DFT results

* GaN, ε_biax = +3% in the (11-20) plane: BEEF-vdW calculated direct gap Eg,dir 1.196 eV [lab value: unstrained GaN (wurtzite, P63mc): band gap 3.5 eV (300 K)]
* RuNi4Al5 (#123): r2SCAN V/N 12.1 Å³ per atom
* Al3PAsSb (#8): optPBE-vdW effective mass of electrons 0.35 m0
* ordered Cs0.5Rb0.5AuH3 (#119): r2SCAN ε(0) 8.1
* CaGeAs2 (#122): PBEsol V/N 24.9 Å³ per atom
* Ag2InO4 (I41/a): r2SCAN (remark: without LO-TO splitting) highest optical phonon frequency at Γ 557 cm^-1
* VSbO5 (#15): rSCAN (remark: doubtful) harmonic mean of the directional hole effective masses 3.786 m0
* PdAuAgCu (P4mm): PET-OMAD-S (machine-learned potential) (remark: without LO-TO splitting) highest optical phonon frequency at Γ 217 cm^-1
* Hg2ZnSeTe2 (Imm2), -3.6% uniaxial strain along [100]: r2SCAN cell parameter a 4.255 Å, lattice parameter b 4.451 Å, unit-cell parameter c 19.35 Å, volumetric mass density 7.256 g/cm³, average nearest-neighbor distance 2.662 Å, distance from selenium to the closest atom in its first coordination shell 2.502 Å
* HfH2SeS (C2/m): HSE06+D3(BJ) calculated electronic band gap 1.28 eV
* CoIrSi4 (#166): HSE06 V/N 13.7 Å³ per atom
* Ba2HfMnO6 (#225): r2SCAN+rVV10 (remark: not the ground state) maximum local spin moment 2.623 μB
* B4PAs2Sb (#25), ε_biax = -0.5% in the (100) plane: SCAN+rVV10 total energy per atom referenced to zero strain 0.844 meV/atom, average in-plane normal stress (+ tensile, − compressive) -1.858 GPa
* MgSnAsSb (#160): r2SCAN effective mass of electrons 0.06 m0
* In3AuSb4 (#121): SCAN density of states N(E) averaged over approximately EF ± 0.2 eV 0.491 states/eV per atom
* Sr2TeF2 (#139): r2SCAN calculated direct gap Eg,dir 3.052 eV
* ZrZn6 (#225): MACE-MPA-0 (machine-learned potential) B0 77 GPa
* BaLaCuS2Te (#63): r2SCAN ΔEf -1.82 eV atom⁻¹
* Ca2Zn3Se3TeS (#8): PBEsol lowest zone-center optical phonon frequency (negative if imaginary) 46.00 cm^-1
* HfPb2GeO8 (#71): PBEsol V/N 12.5 Å³ per atom
* SnSi2Ge3 (#8): PBEsol ΔEf 0.05 eV atom⁻¹
* antiperovskite Ca3SnO: LDA ΔEf -1.87 eV atom⁻¹
* KLi2CuO2 (#139): SevenNet-l3i5 (machine-learned potential) ΔEf -1.29 eV atom⁻¹
* Cs2PuCl6 (#164): HSE06 calculated electronic band gap 3.04 eV